First-principles data

r2SCAN+rVV10 run on Li-Pt-In compound LiPtIn4 (I4/mcm, no. 140) finished: area fraction of {001} facets in the Wulff shape = 9.8 %
DFT-PBEsol run on Nb2CH2 (P-3m1), face: (0 0 1) finished: area fraction of {001} facets in the Wulff shape = 31.3 %
r2SCAN+rVV10 run on MgCdTe2 (P-4m2) finished: area fraction of {001} facets in the Wulff shape = 5 %
r2SCAN+rVV10 run on Lu4BiP3 (I4/mmm) finished: area fraction of {001} facets in the Wulff shape = 30.6 %
r2SCAN+rVV10 run on BaPtSn3 (I4mm) finished: area fraction of {001} facets in the Wulff shape = 0.6 %
DFT (r2SCAN) run on Ba2PaP3 (barium protactinium phosphide) (C2/m, no. 12), face: (0 0 1) finished: area fraction of {001} facets in the Wulff shape = 0.0 %
DFT (r2SCAN) run on La-Ir-Al compound LaIr2Al2 (P4/nmm, no. 129), face: (0 0 1) finished: area fraction of {001} facets in the Wulff shape = 3.7 %
r2SCAN+rVV10 run on Rb2BaNb2O7 (rubidium barium niobium oxide) (I4/mmm, no. 139) finished: area fraction of {001} facets in the Wulff shape = 62.2 %
r2SCAN+rVV10 run on Ti-Pt compound TiPt8 (I4/mmm, no. 139) finished: area fraction of {001} facets in the Wulff shape = 2.4 %
r2SCAN+rVV10 run on Li2CdSnSe4 (lithium cadmium tin selenide) (I-42m, no. 121) (remark: with most of the surface rearranged) finished: area fraction of {001} facets in the Wulff shape = 21.4 %
r2SCAN+rVV10 run on In2SbSe (P4/mmm, no. 123) finished: area fraction of {001} facets in the Wulff shape = 13.9 %
DFT (r2SCAN) run on Ba7Sb3O2 (I4/mmm, no. 139) finished: area fraction of {001} facets in the Wulff shape = 27 %